Computed values

| Formula | System | Functional | Remark | net spin moment of the cell at charge +3 [μ_B] |
|---|---|---|---|---|
| Si vacancy with N in place of C beside it near the interface of nitrided SiO2 on the polar faces of 4H-SiC | 3.2 Å into the 4H-SiC from interface 1, the Si face, (0001), of 4H-SiC against nitrided SiO2 | HSE | one site in one model; the defect moves or rebonds away from this site; its rebonding leaves an atom further out short of a bond | 0.00 |